Simulation summary

| Compound | System | Theory | Imaginary vibrational frequency of F in the fixed host (lowest of three modes) [cm⁻¹] | Vibrational frequency of F in the fixed host (middle of three modes) [cm⁻¹] | Vibrational frequency of F in the fixed host (highest of three modes) [cm⁻¹] |
|---|---|---|---|---|---|
| atomic F on the Al/Ir-terminated IrAl(110) surface | the most weakly bound atom of an adsorbed layer of 5.9 F atoms/nm² (3 per cell), with the others left on the surface, most stable site | rev-vdW-DF2 | 30 | 45 | 573 |